monoclinic HfO2(001)/amorphous SiO2 stack, Hf atom (bonded to 7 O at 2.04 to 2.21 Å; 3.4 Å from the defect's centre; 4.1 Å into the monoclinic HfO2 from the interface) at interstitial H (charge +1; 4.8 Å into the monoclinic HfO2 from the interface) in a stack by PBEsol ΔSCF on HSE06 geometries (remark: atoms' shifts narrowly missed their lab check; one small model of the interface; the frozen core made Hf's shifts 21% too large in test molecules) -> Hf 4f core-level shift (CLS) referenced to the mean binding energy within the m-HfO2 in the absence of the defect 0.16 eV, initial-state part of the Hf 4f XPS chemical shift, measured from the mean line position within the monoclinic HfO2 with the defect absent 0.14 eV, screening part of the Hf 4f XPS chemical shift, measured from the mean line position within the monoclinic HfO2 with the defect absent 0.02 eV
monoclinic hafnium(IV) oxide, complex of an O monovacancy and a Si substitutional on Hf, charge 0, on the O site with 3 Hf at 2.04 to 2.14 Å, atom: Hf with 6 O at 2.01 to 2.16 Å, 2.2 Å from the defect by HSE06 ΔSCF on r²SCAN geometries (remark: such values missed their lab check, which had only other elements; the frozen core may make Hf's shifts 10 to 20% too large) -> Hf 4f XPS chemical shift relative to the defect-free host 0.26 eV